r2SCAN+rVV10 predicts that an isolated slab with 4 metal-atom layers built from bulk antipolar Pbca ZrO2 in the (100) orientation (indexing cell: 10.1 × 5.3 × 5.1 Å, adsorbates: none) (remark: not checked against measurements) has a size of the in-plane polar shift between the cation and anion sublattices in the middle of the film of 0.022 Å and a magnitude of the out-of-plane cation off-centering relative to the anions at the slab center of 0.000 Å.

DFT-PBEsol predicts that the Σ57 [1-10](558) symmetric tilt GB in body-centered cubic tantalum (remark: not checked against measurements; may depend on the cell's size) has an ideal work of separation of 4.91 J/m^2.

LAK on r2SCAN geometries predicts that an In atom (bonded to 6 O; to 5 O without the defect; 2.75 Å from the defect) at an O vacancy holding two H (charge +2; as one H on metal and a hydroxyl; the missing O was bonded to 1 In and 3 Zn; nearest metals Zn at 1.8 Å, In at 2.0 Å, Zn at 2.4 Å, Zn at 2.4 Å and In at 3.6 Å) in non-crystalline In–Ga–Zn oxide with [In]:[Ga]:[Zn] = 5:1:6 (remark: such values missed their lab check, which had only other elements; a learned potential made the glass; includes a lasting rearrangement of the glass) has a nuclear quadrupole interaction constant C_Q(¹¹⁵In) of 111 MHz.

PBEsol (partly with r2SCAN force constants) + T-matrix and Boltzmann transport predicts that interstitial Li in C (Fd-3m) (charge -1, no free-carrier scattering, 1e20 defects/cm³) (remark: the same calculation in r2SCAN missed its lab check on dopants that give free carriers; from a small supercell, whose images affect the defect strongly) has an average inverse relaxation time for phonon-defect scattering at 4 THz (force-constant change ΔK only) of 0.24 ns⁻¹, an average inverse relaxation time for phonon-defect scattering at 6 THz (force-constant change ΔK only) of 1.3 ns⁻¹, an average inverse relaxation time for phonon-defect scattering at 8 THz (force-constant change ΔK only) of 4.8 ns⁻¹, an average inverse relaxation time for phonon-defect scattering at 12 THz (force-constant change ΔK only) of 37 ns⁻¹, an average inverse relaxation time for phonon-defect scattering at 16 THz (force-constant change ΔK only) of 110 ns⁻¹ and an average inverse relaxation time for phonon-defect scattering at 24 THz (force-constant change ΔK only) of 120 ns⁻¹.

DFT-PBEsol predicts that the ledge along [011] on the (100)-oriented surface of titanium nitride (Fm-3m) (vicinal (9 -1 1), terrace width = 13.4 Å, step height = 1 layer, unreconstructed, minimum-energy edge termination (PBEsol, midpoint μ), CN_min = 3 (N), N excess vs bulk + terraces = 0.5 atoms/period, site: N with CN = 3, r_cut = 2.53 Å) has an outward displacement from the bulk position normal to the vicinal surface of -0.10 Å and a mean bond strain with respect to the bulk crystal of -8.4 %.

harmonic transition-state theory on rev-vdW-DF2 gives the reaction Al(CH3)3* → Al(CH3)2* + CH3* on Al-terminated RuAl(100) precovered with 6.5 CH3 per nm² (simulation cell of 1.07 nm² in the surface plane) (remark: this method missed its lab check on clean surfaces' barriers; the layer rearranges into a higher form than its reference, and a lower one may exist; only an estimate, as no saddle converged; may be too fast, as any rise to the separated fragments isn't counted) a decadic logarithm of the forward rate coefficient in s⁻¹ at 200 °C of -3.4, a decadic logarithm of the forward rate coefficient in s⁻¹ at 300 °C of -1.0, a decadic logarithm of the forward rate coefficient in s⁻¹ at 400 °C of 0.6 and a log₁₀ of the reaction probability per gas-surface collision at 300 °C, without blocking by the layer of -14.7.

TASK gives a vacant O site with nitrogen introduced, located close to where amorphous Al2O3 meets the (001) face of bixbyite In2O3 (depth in a-Al2O3 = 1.9 Å, relative to interface 1) (remark: one site in one model; shallow levels aren't counted) an energetically favoured defect charge with the Fermi level at the VB edge of bixbyite-type In2O3 of 3 e and a ground-state defect charge q for εF at the conduction-band minimum of In2O3 (bixbyite) of -1 e.

ωB97X-D3(BJ) predicts that the saddle point for the gas-phase Rh(CH2CHCH2)(CO)2 + CH3OH → Rh(CH3O)(CO)2 + CH3CHCH2 protonolysis reaction (via the spin-singlet route) has a H···C separation in the nascent bond of 1.33 Å and a H–C Mayer bond order (forming bond) of 0.58.

DFT-PBEsol predicts that Ti-site-substituted SrTiO3 in the perovskite structure (1 Zr per 4 f.u.) ((001)-oriented film under -3% biaxial strain, space group P4, pseudocubic setting with a ≤ b) (remark: the same calculation in r2SCAN+rVV10 missed its lab check; for one orientation of the dopants; the cell is polar, so this may be a frozen ferroelectric's response; r2SCAN+rVV10 missed a lab check of how strain shifts anatase's soft mode; omits the quantum motion that keeps real SrTiO3 non-polar) has a frequency of the soft mode polarized along a of 135 cm^-1, a frequency of the soft mode polarized along b of 135 cm^-1, a soft-mode frequency (E ∥ c) of 152 cm^-1, a relative contribution of the soft mode to the lattice dielectric constant along a of 0.34, a soft-mode dielectric strength normalised to the sum over all polar phonons (E ∥ b) of 0.34 and a fraction of the c-axis ionic permittivity due to the soft mode of 0.39.

r2SCAN+rVV10 gives wurtzite Al0.500Sc0.500N, 180° domain wall, (11-20) wall plane (armchair inversion domain boundary, single random configuration of 240 sites) an a (single domain) of 3.389 Å and a lattice parameter c of a single domain of 4.798 Å.

optB88-vdW//rev-vdW-DF2 predicts that the reaction Si3H8* + Cl* → SiH3SiH2SiH2* + HCl* on Ni/Si-terminated NiSi(111) (remark: the same calculation in rev-vdW-DF2 missed its lab check) has an activation energy relative to the separately adsorbed reactants of 1.38 eV.

PBEsol + Landauer transport predicts that the asymmetric 67° grain boundary (0 1 -3)/(-3 -2 3) in D023 Al3Zr (remark: the same calculation in r2SCAN missed its lab check on pure metals' clean boundaries; a form of nearly equal energy has another resistance) has an AR of 2.68 fΩ m², a mean electron reflectance with the (0 1 -3) grain as the incident side of 51.3 %, a mean electron reflectance with the (-3 -2 3) grain as the incident side of 54.5 % and a Landauer–Büttiker conductance per unit area of 0.1975 ×10¹⁵ S/m².

harmonic transition-state theory on RPBE//rev-vdW-DF2 predicts that the reaction IrO(acac)* → IrO* + acac* on Ir(111) (acac: acetylacetonate) (remark: DFT didn't follow the whole path; the saddle is mainly another motion than the bond's breaking) has a decadic logarithm of the forward rate coefficient in s⁻¹ at 200 °C of 3.4, a decadic logarithm of the forward rate coefficient in s⁻¹ at 300 °C of 5.0, a decadic logarithm of the forward rate coefficient in s⁻¹ at 400 °C of 6.2 and a log₁₀(k_−1/s⁻¹), reverse step, per site with θ = 1 for each reacting adsorbate, T = 300 °C of 3.8.

ωB97M-V//r2SCAN+rVV10 gives the reaction O-H* + GaMe3 → O-GaMe2* + CH4 (GaMe3 = trimethylgallium) at a full inhibitor layer of aniline (bound by aniline + OH* → C6H6N* + H2O; 4.5 per nm²), less one molecule per cell, on amorphous Al2O3 with 7.2 OH/nm² (lateral cell area: 1.11 nm²) (remark: not checked against measurements; a higher saddle may lie on the way; one patch of a glass that a learned potential made; the slab has a lower form) a TS energy relative to separated reactants of 0.32 eV, an activation barrier relative to the adsorbed state of 1.34 eV and a ΔETS = ETS(with inhibitor) − ETS(without inhibitor), best site on each surface of 1.04 eV.

DFT-HSE06 gives Y-substituted ZrO2 in the monoclinic P21/c structure (12.5% of cation sites, filled layer by layer in adjacent planes normal to the polar phase's c axis) with charge-balancing vacancies on 3.12% of the O sublattice (Zr28Y4O62 cell at its equilibrium lattice parameters) (remark: not checked against measurements) a pseudocubic lattice parameter, shortest axis of 5.190 Å, an intermediate pseudo-cubic cell parameter of 5.224 Å and a longest pseudocubic lattice parameter of 5.346 Å.

HISS + transition-state theory with a kT/h prefactor predicts that a Ga dangling bond (backed by two As and one O) near the interface of Al2O3 on cation-terminated In0.5Ga0.5As(001) (0.5 Å into the In0.5Ga0.5As from interface 2, the lower cation-terminated (001) face of In0.5Ga0.5As against Al2O3, total charge 0, reaction: Ga-H → bare Ga + H in a nearby bond) (remark: one path at one site in one model; the bonds that change differ from those named; the products have a lower arrangement; not checked against measurements) has a zero-point-corrected log10 of the reverse reaction rate in s⁻¹ at 125 °C of 8.6 and a zero-point-corrected log10 of the reverse reaction rate in s⁻¹ at 400 °C of 10.6.